clean C54-TiSi₂(001), surface Ti atom (bonded to 7 Si, and to O of the adsorbate; 0.1 Å above the adsorbate-free surface's top heavy atom) beside intact adsorbed SiMe3(OMe), at a coverage of 0.64/nm²
functional: PBEsol ΔSCF on r2SCAN+rVV10 geometries
remark: its lab check passed, but had no case like this; the thin slab distorts; the surface is metastable, as it has a lower form; its calibration, in a metal, may not carry over; at best metastable, as a reacted form is lower; a bond of the surface opens
Ti 2p3/2 BE (vs. E_F, one-point calibration to experiment): 454.05 eV